DFT results

## InAlN2 [Pmc21], Zr on Al's site
a hydrogen-like model (on r²SCAN+rVV10's band mass) results
remark: a hydrogen-like estimate
Zr's donor level below the conduction-band bottom: 0.03 eV
defect's deepest level, from the nearer band edge: 0.03 eV